compound & system & theory & remark & IR intensity per cell with the field normal to the surface [km/mol] \\
\hline
Si(111), with one CH3 on each top Si atom & band of the antisymmetric C-H stretch of CH3 bonded to Si (18 modes per cell), 1.2 nm² cell & r2SCAN+rVV10 & not checked against measurements; this method's intensities are noisy on Si and Ge, and weak ones by twofold or more & 1.5 \\
amorphous SiO$_2$ with a surface OH density of 4.1 nm⁻² & band of the O-H stretch of hydrogen-bonded OH bonded to Si (the 2nd highest in wavenumber of 3 such; one mode per cell) at the reacting site before the step O-H* + O-Hf(C5H5)(NMe2)2* → (O)2Hf(C5H5)(NMe2)* + HNMe2 (earlier: HfCp(NMe2)3 binds at O-H and loses NMe2 as HNMe2), computational cell 1.5 nm² in area & DFT-PBEsol & not checked against measurements; one small patch, and a learned potential made the glass & 4.8 \\